- CdIn4P4Se (R3m): G0W0 with the Wannier-Mott model (from r2SCAN) (remark: with the binding by the Wannier-Mott model) calculated optical gap by G0W0 and the Bethe-Salpeter equation 1.29 eV, energy of the lowest direct exciton by G0W0 and the Bethe-Salpeter equation 1.29 eV
- Zr3Si2 (P4/mbm), (001) surface: learned potential, on a structure that it relaxed and DFT didn't adsorption energy of CO by a learned potential, on a structure that it relaxed and DFT didn't -3.56 eV
- La16MgPd15Sb32 (I-42m): r2SCAN+rVV10 shear modulus 30 GPa, Young's modulus 78 GPa
- TiVO3(10-14) surface (R-3): r²SCAN surface energy 1.45 J/m²
- TaNb2C2 (R-3m): r²SCAN density 10.07 g/cm³, cohesive energy 7.86 eV/atom, states at Fermi level 0.32 per eV per atom
- Y3Ir7B2 (R-3m): r²SCAN density 14.41 g/cm³, energy above competing phases 32 meV/atom, cohesive energy 7.02 eV/atom, states at Fermi level 0.85 per eV per atom
- Ho5ZnIn4 (P4/mmm), (215) surface: r²SCAN work function 3.43 eV
- SmThCN (R3m): r²SCAN density 9.46 g/cm³, energy above competing phases 44 meV/atom, states at Fermi level 0.07 per eV per atom
- AlThSbO6 (P-31c): HSE volume 12.5 Å³ per atom
- VFeCoGa (F-43m): r²SCAN energy of the cheapest swap of two unlike atoms -0.04 eV
- Na2HfTe3(10-1) surface (C2/m): r2SCAN+rVV10 ionization potential 5.09 eV
- LaAgSb2(102) surface (P4/nmm): r²SCAN work function 3.84 eV
- BaCaGe (Pnma): TASK calculated excess of the least direct gap over the band gap in TASK 0.00 eV
- Hf2CuN (Cmcm): r²SCAN density 12.55 g/cm³, energy above competing phases 44 meV/atom, cohesive energy 6.40 eV/atom, states at Fermi level 0.35 per eV per atom
- CoGa35N36 (P3m1): r²SCAN largest atomic moment 2.67 μB, magnetisation 0.00 T, lead of parallel spins over the best other order -4 meV per magnetic atom
- aluminum nitride, interstitial palladium atom (Pd(i)): r²SCAN (remark: with the framework broken) binding energy of one added Pd atom -6.43 eV
- NaScTiO4 (Pmc21): r2SCAN+rVV10 formation energy -3.29 eV per atom
- AgZn2BO4 (I-42m): r2SCAN, with faces that a learned potential relaxed and DFT didn't formation energy of a 5 nm particle, from slabs that a learned potential relaxed and DFT didn't -1.535 eV per atom
- Ba2HfTiO6 (Fm-3m): HSE calculated band gap 4.03 eV [observed: BaHf0.5Ti0.5O3 (alloy, amorphous): optical gap = 4.6 eV (film, direct allowed transition fit, spectroscopic ellipsometry)]
- La5Al2 (C2/c), (11-1) surface: r²SCAN (remark: perhaps lowered by a distortion) surface energy 0.88 J/m²
- orthorhombic LaInO3 (Pnma): GGA-PBEsol net magnetic moment 0.00 μB per atom
- BaVN2 (P4/nmm): HSE calculated least direct gap 1.63 eV, calculated band gap with spin-orbit coupling 1.63 eV
- Cr3Al (Pm-3n), no spin: r²SCAN density 6.40 g/cm³, cohesive energy 3.39 eV/atom, states at Fermi level 0.685 per eV per atom
- Ba6Pd(101) surface (Pnma): r²SCAN surface energy 0.29 J/m²